First-principles data

polar orthorhombic (Pca21) HfO2 with Lu on 6.25% of the cation sites and Ta on 6.25% of the cation sites, stress-free, one quasi-random Hf28Lu2Ta2O64 cell, uniform polarization reversal through the tetragonal structure by DFT (r2SCAN) (remark: the same calculation in r2SCAN+rVV10 missed its lab check; real films switch at far lower fields) -> homogeneous-switching coercive field from the path's steepest slope, forward 20.4 MV/cm, theoretical intrinsic coercivity from the steepest slope of the polarization-reversal path, backward 16.1 MV/cm
Pca2_1 HfO2:(Gd,Ce) with 6.25% Gd and 3.12% Ce on the cation sublattice and 1.56% charge-compensating V_O on the O sublattice, zero stress, one Hf29Gd2CeO63 SQS supercell, coherent switching, oxygen moving across the cation planes, Pbcm pathway by DFT (r2SCAN) (remark: the same calculation in r2SCAN+rVV10 missed its lab check; real films switch at far lower fields) -> homogeneous-switching coercive field from the path's steepest slope, forward 17.7 MV/cm, theoretical intrinsic coercivity from the steepest slope of the polarization-reversal path, backward 20.9 MV/cm
wurtzite AlN with Lu on 33.3% of the cation sites, (0001) film at 0% biaxial strain, one quasi-random Al32Lu16N48 cell, uniform polarization reversal through the layered hexagonal structure by r2SCAN+rVV10 (remark: this method missed its lab check; real films switch at far lower fields) -> homogeneous-switching coercive field from the path's steepest slope, forward 27.8 MV/cm, theoretical intrinsic coercivity from the steepest slope of the polarization-reversal path, backward 27.8 MV/cm
tin-doped HfO2 in the polar Pca2_1 phase, Sn on 6.25% of cation sites, zero stress, one Hf30Sn2O64 SQS supercell, coherent switching, oxygen moving across the cation planes, Pbcm pathway by DFT-PBEsol (remark: the same calculation in r2SCAN+rVV10 missed its lab check; real films switch at far lower fields) -> homogeneous-switching coercive field from the path's steepest slope, forward 17.4 MV/cm, theoretical intrinsic coercivity from the steepest slope of the polarization-reversal path, backward 17.3 MV/cm
yttrium-doped wurtzite Al0.75Sc0.25N (16.7% of cation sites), +1% biaxially strained (0001) film, disorder represented by a single Al28Sc12Y8N48 SQS, concerted polarization flip through the flat-layered hexagonal structure by DFT-PBEsol (remark: the same calculation in r2SCAN+rVV10 missed its lab check; real films switch at far lower fields) -> homogeneous-switching coercive field from the path's steepest slope, forward 15.1 MV/cm, theoretical intrinsic coercivity from the steepest slope of the polarization-reversal path, backward 15.7 MV/cm
lutetium-doped wurtzite AlN (25% of cation sites), zero stress, single Al36Lu12N48 SQS, homogeneous polarization switching via the nonpolar h-BN-like phase by DFT (r2SCAN) (remark: the same calculation in r2SCAN+rVV10 missed its lab check; real films switch at far lower fields) -> homogeneous-switching coercive field from the path's steepest slope, forward 24.6 MV/cm, theoretical intrinsic coercivity from the steepest slope of the polarization-reversal path, backward 23.0 MV/cm
polar o-ZrO2 with 6.25% of the cations replaced by Gd and 1.56% of the O sites left vacant as compensation, (111) film, +2% biaxial strain, Zr30Gd2O63 SQS cell, homogeneous polarization switching via Pbcm with O crossing the cation planes by DFT (LDA) (remark: the same calculation in r2SCAN+rVV10 missed its lab check; real films switch at far lower fields) -> homogeneous-switching coercive field from the path's steepest slope, forward 17.2 MV/cm, theoretical intrinsic coercivity from the steepest slope of the polarization-reversal path, backward 17.1 MV/cm
indium-doped wurtzite Al0.75Sc0.25N (16.7% of cation sites), zero stress, single Al28Sc12In8N48 SQS, homogeneous polarization switching via the nonpolar h-BN-like phase by r2SCAN+rVV10 (remark: this method missed its lab check; real films switch at far lower fields) -> homogeneous-switching coercive field from the path's steepest slope, forward 20.8 MV/cm, theoretical intrinsic coercivity from the steepest slope of the polarization-reversal path, backward 21.3 MV/cm
Pca2_1 Hf0.5Zr0.5O2:(La,Y) with 3.12% La and 3.12% Y on the cation sublattice and 1.56% charge-compensating V_O on the O sublattice, zero stress, single Hf15Zr15LaYO63 SQS, homogeneous polarization switching via the tetragonal phase by DFT-PBEsol (remark: the same calculation in r2SCAN+rVV10 missed its lab check; real films switch at far lower fields) -> homogeneous-switching coercive field from the path's steepest slope, forward 10.4 MV/cm, theoretical intrinsic coercivity from the steepest slope of the polarization-reversal path, backward 7.6 MV/cm
polar o-Hf0.5Zr0.5O2 with 6.25% of the cations replaced by Al and 1.56% of the O sites left vacant as compensation, (001) thin film, in-plane biaxial strain -2%, one Hf15Zr15Al2O63 quasirandom supercell, homogeneous ferroelectric switching with the path passing through the tetragonal polymorph by DFT (LDA) (remark: the same calculation in r2SCAN+rVV10 missed its lab check; real films switch at far lower fields) -> homogeneous-switching coercive field from the path's steepest slope, forward 11.1 MV/cm, theoretical intrinsic coercivity from the steepest slope of the polarization-reversal path, backward 7.1 MV/cm
polar o-HfO2 with 3.12% of the cations replaced by Ca and 1.56% of the O sites left vacant as compensation, (001) epitaxial film, biaxial strain of 0%, alloy modelled by one Hf31CaO63 SQS, spatially uniform switching where the spacer layers turn polar and the polar layers turn into spacers by DFT (r2SCAN) (remark: the same calculation in r2SCAN+rVV10 missed its lab check; real films switch at far lower fields) -> homogeneous-switching coercive field from the path's steepest slope, forward 27.3 MV/cm, theoretical intrinsic coercivity from the steepest slope of the polarization-reversal path, backward 18.9 MV/cm
Pca2_1 Hf0.5Zr0.5O2:(Ga,Sc) with 6.25% Ga and 6.25% Sc on the cation sublattice and 3.12% charge-compensating V_O on the O sublattice, zero stress, one Hf14Zr14Ga2Sc2O62 SQS supercell, coherent switching, oxygen moving across the cation planes, Pbcm pathway by DFT (LDA) (remark: the same calculation in r2SCAN+rVV10 missed its lab check; a more distorted form of the stress-free polar phase is lower; includes an atom's hop to another site; real films switch at far lower fields) -> homogeneous-switching coercive field from the path's steepest slope, forward 15.3 MV/cm, theoretical intrinsic coercivity from the steepest slope of the polarization-reversal path, backward 18.2 MV/cm
Sc/Nb co-substituted Pca2₁ ZrO2 (Sc on 3.12% of cation sites, Nb on 3.12% of cation sites), zero stress, one Zr30ScNbO64 SQS supercell, coherent switching, oxygen moving across the cation planes, Pbcm pathway by DFT-PBEsol (remark: the same calculation in r2SCAN+rVV10 missed its lab check; real films switch at far lower fields) -> homogeneous-switching coercive field from the path's steepest slope, forward 14.3 MV/cm, theoretical intrinsic coercivity from the steepest slope of the polarization-reversal path, backward 14.3 MV/cm
polar o-Hf0.5Zr0.5O2 with 12.5% of the cations replaced by Sc and 3.12% of the O sites left vacant as compensation, zero stress, single Hf14Zr14Sc4O62 SQS, homogeneous polarization switching via the tetragonal phase by DFT (r2SCAN) (remark: the same calculation in r2SCAN+rVV10 missed its lab check; real films switch at far lower fields) -> homogeneous-switching coercive field from the path's steepest slope, forward 5.9 MV/cm, theoretical intrinsic coercivity from the steepest slope of the polarization-reversal path, backward 5.4 MV/cm
cerium-doped Hf0.25Zr0.75O2 in the polar Pca2_1 phase, Ce on 6.25% of cation sites, all stresses relaxed to zero, one SQS model Zr23Hf7Ce2O64, homogeneous (not domain-wall) switching with polar and spacer layers swapped by DFT-PBEsol (remark: the same calculation in r2SCAN+rVV10 missed its lab check; another path to the same state is lower; real films switch at far lower fields) -> homogeneous-switching coercive field from the path's steepest slope, forward 15.5 MV/cm, theoretical intrinsic coercivity from the steepest slope of the polarization-reversal path, backward 15.5 MV/cm
polar orthorhombic (Pca21) ZrO2 with Nb on 3.12% of the cation sites and N on 1.56% of the anion sites, stress-free, one quasi-random Zr31NbO63N cell, uniform polarization reversal with oxygen crossing the cation planes, through Pbcm by r2SCAN+rVV10 (remark: this method missed its lab check; real films switch at far lower fields) -> homogeneous-switching coercive field from the path's steepest slope, forward 13.7 MV/cm, theoretical intrinsic coercivity from the steepest slope of the polarization-reversal path, backward 13.3 MV/cm
polar o-ZrO2 with 6.25% of the cations replaced by Er and 1.56% of the O sites left vacant as compensation, all stresses relaxed to zero, one SQS model Zr30Er2O63, homogeneous (not domain-wall) switching with polar and spacer layers swapped by DFT (LDA) (remark: the same calculation in r2SCAN+rVV10 missed its lab check; real films switch at far lower fields) -> homogeneous-switching coercive field from the path's steepest slope, forward 8.5 MV/cm, theoretical intrinsic coercivity from the steepest slope of the polarization-reversal path, backward 6.6 MV/cm
polar orthorhombic (Pca21) Hf0.5Zr0.5O2 with Ca on 3.12% of the cation sites and compensating vacancies on 1.56% of the O sites, (001) film at +1% biaxial strain, one quasi-random Zr16Hf15CaO63 cell, uniform polarization reversal with oxygen crossing the cation planes, through Pbcm by DFT (r2SCAN) (remark: the same calculation in r2SCAN+rVV10 missed its lab check; real films switch at far lower fields) -> homogeneous-switching coercive field from the path's steepest slope, forward 17.5 MV/cm, theoretical intrinsic coercivity from the steepest slope of the polarization-reversal path, backward 17.4 MV/cm
polar orthorhombic (Pca21) ZrO2 with Ti on 9.38% of the cation sites, stress-free, one quasi-random Zr29Ti3O64 cell, uniform polarization reversal through the tetragonal structure by DFT-PBEsol (remark: the same calculation in r2SCAN+rVV10 missed its lab check; real films switch at far lower fields) -> homogeneous-switching coercive field from the path's steepest slope, forward 7.0 MV/cm, theoretical intrinsic coercivity from the steepest slope of the polarization-reversal path, backward 9.6 MV/cm
tellurium-doped HfO2 in the polar Pca2_1 phase, Te on 3.12% of cation sites, all stresses relaxed to zero, one SQS model Hf31TeO64, homogeneous (not domain-wall) switching with polar and spacer layers swapped by r2SCAN+rVV10 (remark: this method missed its lab check; real films switch at far lower fields) -> homogeneous-switching coercive field from the path's steepest slope, forward 16.9 MV/cm, theoretical intrinsic coercivity from the steepest slope of the polarization-reversal path, backward 16.6 MV/cm
polar orthorhombic (Pca21) Hf0.5Zr0.5O2 with Nb on 12.5% of the cation sites and compensating vacancies on 3.12% of the cation sites, stress-free, one quasi-random Zr14Hf13Nb4O64 cell, uniform polarization reversal with the polar and spacer layers swapping roles by DFT (r2SCAN) (remark: the same calculation in r2SCAN+rVV10 missed its lab check; real films switch at far lower fields) -> homogeneous-switching coercive field from the path's steepest slope, forward 8.7 MV/cm, theoretical intrinsic coercivity from the steepest slope of the polarization-reversal path, backward 7.6 MV/cm
polar orthorhombic (Pca21) ZrO2, (001) film at +2% biaxial strain, uniform polarization reversal with oxygen crossing the cation planes, through Pbcm by r2SCAN+rVV10 (remark: this method missed its lab check; real films switch at far lower fields) -> homogeneous-switching coercive field from the path's steepest slope, forward 13.4 MV/cm, theoretical intrinsic coercivity from the steepest slope of the polarization-reversal path, backward 13.4 MV/cm
lanthanum-doped wurtzite Al0.83Sc0.17N (12.5% of cation sites), zero stress, single Al34Sc8La6N48 SQS, homogeneous polarization switching via the nonpolar h-BN-like phase by DFT (r2SCAN) (remark: the same calculation in r2SCAN+rVV10 missed its lab check; real films switch at far lower fields) -> homogeneous-switching coercive field from the path's steepest slope, forward 26.2 MV/cm, theoretical intrinsic coercivity from the steepest slope of the polarization-reversal path, backward 32.1 MV/cm
neodymium-doped wurtzite AlN (25% of cation sites), zero stress, single Al36Nd12N48 SQS, homogeneous polarization switching via the nonpolar h-BN-like phase by DFT-PBEsol (remark: the same calculation in r2SCAN+rVV10 missed its lab check; real films switch at far lower fields) -> homogeneous-switching coercive field from the path's steepest slope, forward 38.0 MV/cm, theoretical intrinsic coercivity from the steepest slope of the polarization-reversal path, backward 34.6 MV/cm
wurtzite Al0.67Sc0.33N with hafnium substituted on 6.25% of cation sites and a compensating cation-vacancy concentration of 2.08% of cation sites, zero stress, single Al28Sc16Hf3N48 SQS, homogeneous polarization switching via the nonpolar h-BN-like phase by DFT-PBEsol (remark: the same calculation in r2SCAN+rVV10 missed its lab check; real films switch at far lower fields) -> homogeneous-switching coercive field from the path's steepest slope, forward 6.8 MV/cm, theoretical intrinsic coercivity from the steepest slope of the polarization-reversal path, backward 4.0 MV/cm
lanthanum-doped wurtzite AlN (8.33% of cation sites), zero stress, single Al44La4N48 SQS, homogeneous polarization switching via the nonpolar h-BN-like phase by DFT (LDA) (remark: the same calculation in r2SCAN+rVV10 missed its lab check; real films switch at far lower fields) -> homogeneous-switching coercive field from the path's steepest slope, forward 28.5 MV/cm, theoretical intrinsic coercivity from the steepest slope of the polarization-reversal path, backward 28.0 MV/cm
titanium-doped Hf0.5Zr0.5O2 in the polar Pca2_1 phase, Ti on 3.12% of cation sites, zero stress, one Zr16Hf15TiO64 SQS supercell, coherent switching, oxygen moving across the cation planes, Pbcm pathway by DFT (LDA) (remark: the same calculation in r2SCAN+rVV10 missed its lab check; real films switch at far lower fields) -> homogeneous-switching coercive field from the path's steepest slope, forward 15.7 MV/cm, theoretical intrinsic coercivity from the steepest slope of the polarization-reversal path, backward 15.7 MV/cm
polar o-phase of Hf0.5Zr0.5O2 (Pca2₁), (001) film, +3% biaxial strain, Hf16Zr16O64 SQS cell, homogeneous polarization switching via Pbcm with O crossing the cation planes by r2SCAN+rVV10 (remark: this method missed its lab check; real films switch at far lower fields) -> homogeneous-switching coercive field from the path's steepest slope, forward 14.7 MV/cm, theoretical intrinsic coercivity from the steepest slope of the polarization-reversal path, backward 14.8 MV/cm
polar o-Hf0.5Zr0.5O2 with 18.8% of the cations replaced by Fe and 4.69% of the O sites left vacant as compensation, zero stress, single Hf13Zr13Fe6O61 SQS, homogeneous polarization switching via the tetragonal phase by DFT (r2SCAN) (remark: the same calculation in r2SCAN+rVV10 missed its lab check; an electronic state is unsure; the tetragonal structure is no minimum here, so the path may pass by others; real films switch at far lower fields) -> homogeneous-switching coercive field from the path's steepest slope, forward 11.9 MV/cm, theoretical intrinsic coercivity from the steepest slope of the polarization-reversal path, backward 8.7 MV/cm
lanthanum-doped wurtzite AlN (8.33% of cation sites), +3% biaxially strained (0001) film, disorder represented by a single Al44La4N48 SQS, concerted polarization flip through the flat-layered hexagonal structure by DFT (r2SCAN) (remark: the same calculation in r2SCAN+rVV10 missed its lab check; real films switch at far lower fields) -> homogeneous-switching coercive field from the path's steepest slope, forward 24.8 MV/cm, theoretical intrinsic coercivity from the steepest slope of the polarization-reversal path, backward 24.2 MV/cm
polar o-Hf0.5Zr0.5O2 with 6.25% of the cations replaced by La and 1.56% of the O sites left vacant as compensation, (111) epitaxial film, biaxial strain of +2%, alloy modelled by one Hf15Zr15La2O63 SQS, spatially uniform switching where the spacer layers turn polar and the polar layers turn into spacers by r2SCAN+rVV10 (remark: this method missed its lab check; real films switch at far lower fields) -> homogeneous-switching coercive field from the path's steepest slope, forward 7.4 MV/cm, theoretical intrinsic coercivity from the steepest slope of the polarization-reversal path, backward 4.1 MV/cm
polar o-ZrO2 with 3.12% of the cations replaced by Ba and 1.56% of the O sites left vacant as compensation, (111) film, +1% biaxial strain, Zr31BaO63 SQS cell, homogeneous polarization switching via Pbcm with O crossing the cation planes by r2SCAN+rVV10 (remark: this method missed its lab check; real films switch at far lower fields) -> homogeneous-switching coercive field from the path's steepest slope, forward 15.1 MV/cm, theoretical intrinsic coercivity from the steepest slope of the polarization-reversal path, backward 14.0 MV/cm